| crystal | symmetry | case | functional | result |
|---|---|---|---|---|
| Gd1 Ni5 Si3 | Pnma | recoil-free γ-ray resonance absorption by gadolinium-155 | r²SCAN | isomer shift against a source in SmPd3 (Gd) 0.45 mm/s; quadrupole coupling (Gd) 2.11 mm/s; field gradient Vzz (Gd) 4.80 ×10²¹ V/m²; field gradient's asymmetry (Gd) 0.09 |
| LiGd2RhO6 | P21/c | 155Gd Mössbauer spectrum | r²SCAN | isomer shift against a source in SmPd3 (Gd) 0.52 mm/s; quadrupole coupling (Gd) -5.75 mm/s; field gradient Vzz (Gd) -13.1 ×10²¹ V/m²; field gradient's asymmetry (Gd) 0.40 |
| Gd₂Si₂O₇ (gadolinium pyrosilicate) | P4₁2₁2 | recoil-free γ-ray resonance absorption by gadolinium-155 | r²SCAN | isomer shift against a source in SmPd3 (Gd) 0.52 mm/s; quadrupole coupling (Gd) -7.84 mm/s; field gradient Vzz (Gd) -17.8 ×10²¹ V/m²; field gradient's asymmetry (Gd) 0.80 |
| GdYS2F2 | P4mm | 155Gd Mössbauer spectrum | r²SCAN | isomer shift against a source in SmPd3 (Gd) 0.60 mm/s; quadrupole coupling (Gd) 1.50 mm/s; field gradient Vzz (Gd) 3.40 ×10²¹ V/m²; field gradient's asymmetry (Gd) 0.01 |
| GdGaF6 | R-3 | 155Gd Mössbauer spectrum | r²SCAN | isomer shift against a source in SmPd3 (Gd) 0.60 mm/s; quadrupole coupling (Gd) -0.82 mm/s; field gradient Vzz (Gd) -1.87 ×10²¹ V/m²; field gradient's asymmetry (Gd) 0.00 |
| Gd1 Po2 Tl1 | R3̄m | recoil-free γ-ray resonance absorption by gadolinium-155 | r²SCAN+rVV10 | isomer shift against a source in SmPd3 (Gd) 0.54 mm/s; quadrupole coupling (Gd) -0.32 mm/s; field gradient Vzz (Gd) -0.72 ×10²¹ V/m²; field gradient's asymmetry (Gd) 0.17 |
| Gd2Bi2O7 | Fd-3m | 155Gd Mössbauer spectrum | r²SCAN | isomer shift against a source in SmPd3 (Gd) 0.59 mm/s; quadrupole coupling (Gd) -5.43 mm/s; field gradient Vzz (Gd) -12.3 ×10²¹ V/m²; field gradient's asymmetry (Gd) 0.00 |
| B1 Gd1 O5 Si1 | P3₁ | recoil-free γ-ray resonance absorption by gadolinium-155 | r²SCAN | isomer shift against a source in SmPd3 (Gd) 0.62 mm/s; quadrupole coupling (Gd) -9.43 mm/s; field gradient Vzz (Gd) -21.4 ×10²¹ V/m²; field gradient's asymmetry (Gd) 0.61 |
| Au1 Cu4 Gd1 | F4̄3m | recoil-free γ-ray resonance absorption by gadolinium-155 | r²SCAN | isomer shift against a source in SmPd3 (Gd) 0.28 mm/s; quadrupole coupling (Gd) 0.00 mm/s |
| Ba2 Fe1 Gd1 O6 | Fm3̄m | recoil-free γ-ray resonance absorption by gadolinium-155 | r²SCAN | isomer shift against a source in SmPd3 (Gd) 0.45 mm/s; quadrupole coupling (Gd) 0.21 mm/s; field gradient Vzz (Gd) 0.48 ×10²¹ V/m²; field gradient's asymmetry (Gd) 0.00 |
| Gd1 Li1 O1 S1 | P4/nmm | recoil-free γ-ray resonance absorption by gadolinium-155 | r²SCAN | isomer shift against a source in SmPd3 (Gd) 0.51 mm/s; quadrupole coupling (Gd) 6.15 mm/s; field gradient Vzz (Gd) 14.0 ×10²¹ V/m²; field gradient's asymmetry (Gd) 0.00 |
| Gd6 Np1 O12 | R3̄ | recoil-free γ-ray resonance absorption by gadolinium-155 | r²SCAN | isomer shift against a source in SmPd3 (Gd) 0.53 mm/s; quadrupole coupling (Gd) -9.46 mm/s; field gradient Vzz (Gd) -21.5 ×10²¹ V/m²; field gradient's asymmetry (Gd) 0.38 |
| Al1 Fe1 Gd3 S7 | P6₃ | recoil-free γ-ray resonance absorption by gadolinium-155 | r²SCAN | isomer shift against a source in SmPd3 (Gd) 0.58 mm/s |
| Th3P4-type Gd₃S₄ | - | recoil-free γ-ray resonance absorption by gadolinium-155 | r²SCAN | isomer shift against a source in SmPd3 (Gd) 0.70 mm/s |
| Gd2RuGa6 | Fm-3m | 155Gd Mössbauer spectrum | r²SCAN | isomer shift against a source in SmPd3 (Gd) 0.64 mm/s; quadrupole coupling (Gd) -0.06 mm/s; field gradient Vzz (Gd) -0.134 ×10²¹ V/m²; field gradient's asymmetry (Gd) 0.00 |
| Fr1 Gd1 O8 W2 | C2/c | recoil-free γ-ray resonance absorption by gadolinium-155 | r²SCAN | isomer shift against a source in SmPd3 (Gd) 0.60 mm/s; quadrupole coupling (Gd) 4.96 mm/s; field gradient Vzz (Gd) 11.3 ×10²¹ V/m²; field gradient's asymmetry (Gd) 0.87 |
| Ce1 Gd1 S2 Se4 | Amm2 | recoil-free γ-ray resonance absorption by gadolinium-155 | r²SCAN+rVV10 | isomer shift against a source in SmPd3 (Gd) 0.62 mm/s; quadrupole coupling (Gd) 0.70 mm/s; field gradient Vzz (Gd) 1.59 ×10²¹ V/m²; field gradient's asymmetry (Gd) 0.11 |
| Cs1 Gd1 H8 N4 | Cc | recoil-free γ-ray resonance absorption by gadolinium-155 | r²SCAN | isomer shift against a source in SmPd3 (Gd) 0.41 mm/s; quadrupole coupling (Gd) -1.95 mm/s; field gradient Vzz (Gd) -4.42 ×10²¹ V/m²; field gradient's asymmetry (Gd) 0.92 |
| LaGdO2Te | I4mm | 155Gd Mössbauer spectrum | r²SCAN | isomer shift against a source in SmPd3 (Gd) 0.54 mm/s; quadrupole coupling (Gd) 7.89 mm/s; field gradient Vzz (Gd) 17.9 ×10²¹ V/m²; field gradient's asymmetry (Gd) 0.00 |
| KGdS2 | R-3m | 155Gd Mössbauer spectrum | r²SCAN+rVV10 | isomer shift against a source in SmPd3 (Gd) 0.51 mm/s; quadrupole coupling (Gd) 2.01 mm/s; field gradient Vzz (Gd) 4.58 ×10²¹ V/m²; field gradient's asymmetry (Gd) 0.01 |
| Gd1 O4 Ru1 | C2/c | recoil-free γ-ray resonance absorption by gadolinium-155 | r²SCAN | isomer shift against a source in SmPd3 (Gd) 0.54 mm/s; quadrupole coupling (Gd) -8.16 mm/s; field gradient Vzz (Gd) -18.5 ×10²¹ V/m²; field gradient's asymmetry (Gd) 0.07 |
| CsGd(SO₄)₂ (cesium gadolinium sulfate) | R32 | recoil-free γ-ray resonance absorption by gadolinium-155 | r²SCAN | isomer shift against a source in SmPd3 (Gd) 0.57 mm/s; quadrupole coupling (Gd) -6.22 mm/s; field gradient Vzz (Gd) -14.1 ×10²¹ V/m²; field gradient's asymmetry (Gd) 0.00 |
| KGdMo₂O₈ (potassium gadolinium molybdate) | P1̄ | recoil-free γ-ray resonance absorption by gadolinium-155 | r²SCAN | isomer shift against a source in SmPd3 (Gd) 0.58 mm/s; quadrupole coupling (Gd) -2.44 mm/s; field gradient Vzz (Gd) -5.53 ×10²¹ V/m²; field gradient's asymmetry (Gd) 0.62 |
| Cl2 Gd2 P1 | P3̄m1 | recoil-free γ-ray resonance absorption by gadolinium-155 | r²SCAN+rVV10 | isomer shift against a source in SmPd3 (Gd) 0.59 mm/s; quadrupole coupling (Gd) 0.85 mm/s; field gradient Vzz (Gd) 1.93 ×10²¹ V/m²; field gradient's asymmetry (Gd) 0.22 |